Crystal, Space group, Theory, Mean atomic volume [Å³ per atom]
LaPd₆Al, "I4/mmm, No. 139", r2SCAN meta-GGA, 16.6
CsK₂FeH₆, "I4/mmm, No. 139", r2SCAN meta-GGA, 15.2
AgPb2YSe4, C2/m, r²SCAN+rVV10, 26.5
Cu₂PdBr₄, "C2/m, No. 12", r²SCAN+rVV10, 23.8
CeNi3RhB, P6/mmm, r2SCAN meta-GGA, 13.0
B₃Se₂S₃I₄, "P2/m, No. 10", r²SCAN+rVV10, 30.6
VOF, "Pnma, No. 62", r2SCAN meta-GGA, 11.8
Rb₂KFeF₅, "Ima2, No. 46", r²SCAN+U, 18.1